formula  case  method  remark  result
amorphous oxide of In and Ga in the atomic ratio 1:2  defect-free, quenched sample 3  LAK ΔSCF on r2SCAN geometries  such values missed their lab check; a learned potential made the glass  change in the site-averaged binding-energy spacing ΔE$_B$(O 1s − In 3d) on going from crystalline In$_2$O$_3$ to the sample 0.23 eV; Δ(ΔBE) vs. crystalline β-Ga$_2$O$_3$ (mean O 1s BE minus mean Ga 2p BE) -0.31 eV
amorphous oxide of In and Zn in the atomic ratio 2:1  defect-free, quenched sample 5  HSE06 ΔSCF on r2SCAN geometries  such values missed their lab check; a learned potential made the glass  change in the site-averaged binding-energy spacing ΔE$_B$(O 1s − In 3d) on going from crystalline In$_2$O$_3$ to the sample -0.13 eV; change in the site-averaged binding-energy spacing ΔE$_B$(O 1s − Zn 2p) on going from crystalline ZnO to the sample -0.57 eV
amorphous oxide of In and Zn in the atomic ratio 1:3  defect-free, quenched sample 7  r2SCAN ΔSCF  such values missed their lab check; a learned potential made the glass  change in the site-averaged binding-energy spacing ΔE$_B$(O 1s − In 3d) on going from crystalline In$_2$O$_3$ to the sample 0.01 eV; change in the site-averaged binding-energy spacing ΔE$_B$(O 1s − Zn 2p) on going from crystalline ZnO to the sample -0.46 eV